Calculated properties

## monoclinic Pt3Si(10-1) on a trigonal Sm2O2S(01-11) substrate
r²SCAN+rVV10 results
minimum interfacial distance: 1.66 Å
interface dipole: 1.32 eV

## interface between crystalline Hf3ScC4 and a-HfSiO4, interfacial oxygen 4.5 nm⁻²
r²SCAN results
remark: a learned potential made the glass; this method failed its lab check
eWF: 3.793 eV

## ZnSe0.5625S0.4375/Cd0.625Zn0.375S heterostructure, coherently strained to (001)-oriented ZnSe
HSE06 + SOC results
electron barrier from ZnSe0.5625S0.4375 into Cd0.625Zn0.375S: -0.584 eV
hole barrier from ZnSe0.5625S0.4375 into Cd0.625Zn0.375S: 0.464 eV
calculated energy gap of ZnSe0.5625S0.4375: 2.549 eV
calculated energy gap of Cd0.625Zn0.375S: 2.429 eV

## ZrIr3/O-terminated diamond(100) Schottky contact
r²SCAN with HSE06 band edges results
remark: this method failed its lab check
n-type Schottky barrier: 3.48 eV
p-type Schottky barrier: 1.82 eV

## crystalline IrW on amorphous Al2O3 with 4.5 O/nm² between them
r²SCAN with HSE06 band edges results
remark: a learned potential made the glass; doubtful
p-type Schottky barrier: 3.409 eV

## a-HfMgO3/MoTe2 monolayer
r²SCAN with hybrid band edges results
remark: a learned potential made the glass; this method failed its lab check
electron barrier from MoTe2 into HfMgO3: 2.432 eV
hole barrier from MoTe2 into HfMgO3: 2.361 eV

## PdSi/Si(100) Schottky contact, with B segregation
r²SCAN results
areal energy density of the interface: 1.05 J m⁻²

## MoSTe on GaS
HSE06 with r²SCAN's spin-orbit shift results
calculated energy gap of GaS: 3.297 eV
calculated energy gap of MoSTe: 1.490 eV

## trigonal Ti6O(0001)/trigonal SnS2(0001)
r²SCAN+rVV10 with HSE06 band edges results
remark: this method failed a lab check: a barrier's change between two metals on one substrate
n-type Schottky barrier: 0.58 eV
p-type Schottky barrier: 1.70 eV

## rock-salt ThP(100) on an orthorhombic Rb2S3(100) substrate
r²SCAN+rVV10 results
minimum interfacial distance: 2.52 Å
interface dipole: -0.87 eV

## tetragonal CsAuCl3(100) on an orthorhombic Sb2S3(100) substrate
r²SCAN+rVV10 results
work of separation per unit area: 0.30 J m⁻²
minimum interfacial distance: 3.29 Å
interface dipole: 0.09 eV

## trigonal CaCd2P2(0001) with a monoclinic Ba2Bi2O5(10-1) overlayer
r²SCAN+rVV10 with HSE06 band edges results
hole barrier from Ba2Bi2O5 into CaCd2P2: -1.84 eV
electron barrier from CaCd2P2 into Ba2Bi2O5: -0.73 eV

## Tb/GaN(0001) Schottky contact
r²SCAN with HSE06 band edges results
remark: this method failed its lab check; 4f levels left out
n-type Schottky barrier: 1.04 eV
p-type Schottky barrier: 2.11 eV

## P6/mmm ThNi2(10-10) on P42/mnm GeO2(100)
r²SCAN+rVV10 with HSE06 band edges results
remark: this method failed a lab check: a barrier's change between two metals on one substrate
n-type Schottky barrier: -0.09 eV
p-type Schottky barrier: 3.84 eV

## C49 ZrSi2(010) on an antifluorite Be2C(111) substrate
r²SCAN+rVV10 results
remark: this method failed a lab check: work of separation
work of separation per unit area: 2.03 J m⁻²

## film of Zr(0001) on fluorite-structured CaF2(111)
r²SCAN+rVV10 results
remark: this method failed a lab check: a work of adhesion's change between two substrates
interface separation energy: 0.79 J m⁻²
min(W_sep, 2γ_metal): 0.79 J m⁻²
contact angle θ: 127 deg

## cubic PbS(100) on a cubic C(111) substrate
r²SCAN+rVV10 results
minimum interfacial distance: 1.85 Å

## Sr0.5Ca0.5ZrO3/SrSnO3 on Sr0.5Ca0.5ZrO3(001)
a dielectric-dependent hybrid + SOC results
hole barrier from Sr0.5Ca0.5ZrO3 into SrSnO3: 0.102 eV
calculated energy gap of Sr0.5Ca0.5ZrO3: 6.002 eV
calculated energy gap of SrSnO3: 4.221 eV

## Sb/GaN(0001) Schottky contact
r²SCAN results
areal energy density of the interface: 1.26 J m⁻²

## bilayer La2PI2
r²SCAN+rVV10 results
separation energy per unit area: 0.214 J m⁻²
shear stiffness K_s: 8.0 GPa/nm
interlayer gap between outermost atomic planes: 3.433 Å

## a-Ho0.9Ga0.1O1.5/3C-SiC
r²SCAN results
remark: a learned potential made the glass; this method failed its lab check
density ρ of the insulating film: 8.226 g/cm^3
electronic contribution to the insulator's dielectric constant: 3.767

## film of Pd(001) on scheelite-structured BaWO4(001)
r²SCAN+rVV10 with HSE06 band edges results
n-type Schottky barrier: 2.54 eV

## PdSb/Si(110) Schottky contact
r²SCAN with HSE06 band edges results
remark: this method failed its lab check
n-type Schottky barrier: 0.73 eV
p-type Schottky barrier: 0.39 eV

## Sc3Si5/Si(110) Schottky contact
r²SCAN results
areal energy density of the interface: 0.87 J m⁻²